First-principles data

Crystal; Symmetry; Method; Elastic constant (C44) [GPa]; Elastic constant (C55) [GPa]; Elastic constant (C66) [GPa]
gadolinium bismuth oxide Gd3BiO7; Cmcm, #63; r²SCAN; 81.8; 82.7; 73.8